- ordered GaTe0.5Se0.5 (P3m1, no. 156), nanosheet, 3 monolayers: PBE+D3 (remark: doubtful) conduction band minimum below the vacuum level 4.81 eV
- lead zinc sulfide PbZnS2 (Cm, no. 8), (010) face, 7.6 Å thick: RPBE (remark: doubtful: the cells may differ in a second way, such as a distortion that only some of them made, so their differences needn't come from the stated change) calculated bandgap energy 2.16 eV
- hafnium zirconium sulfide HfZr2S6 (C2/m, no. 12), nanosheet, 1L nanosheet: optB86b-vdW conduction band minimum below the vacuum level 5.40 eV
- Cd2Zn3S5 (R3m), (11-20) surface, 7.8 Å film: PBEsol+D3(BJ) ionization potential 6.26 eV